First-principles data

formula	space group	system	theory	remark	result
Y₂Rh₂Au(100) surface	#127	t_film = 10.7 Å	DFT (r2SCAN)	-	E_surf 1.52 J m-2
Ga3AlSeTe5	Cm	-	DFT (r2SCAN)	-	cell parameter a 13.82 angstrom; b 4.168 angstrom; c-axis length 12.14 angstrom
MgPb₂Sn₂S₅	#160	-	hybrid DFT (HSE06)	-	volume 24.0 Å³/atom
Ca2ZnNAs	P21/m	-	DFT-PBEsol	-	lowest q = 0 optical phonon frequency ν_opt (minus sign if imaginary) 67.88 1/cm
TaRhNiZn	#119	-	r²SCAN+SOC	doubtful: the average over energy may be far from the value at the Fermi level itself, and can even change the other way	DOS near EF (about ±0.4 eV) 0.556 states/eV per atom
Y₂Pd₂In(100) surface	#127	t_film = 11.5 Å	r²SCAN+SOC	-	E_surf 1.40 J m-2
Cu2In3Ga	P-4m2	Sn substituting for In (site 2 of 3), 1 in 12	PET-MAD-S 1.6 (machine-learned potential)	-	substitution energy 0.16 eV
Mn₂Co₃Ge	#164	-	DFT (r2SCAN)	-	DOS near EF (about ±0.4 eV) 0.493 states/eV per atom; spin polarization near the Fermi level 63.16 %; maximum spin magnetic moment on a single atom 3.167 μB